DFT results

Crystal	Case	Method	Remark	¹⁷O quadrupole coupling C_Q (eQV_zz/h) [MHz]
low-density a-InGaZnO<sub>4</sub> model with ρ = 5.53 g·cm⁻³	O atom (bonded to 1 In, 1 Ga and 2 Zn at 1.87 to 2.29 Å), defect-free, quenched sample 6	r2SCAN with semicore states	such values missed their lab check; a learned potential made the glass	1.46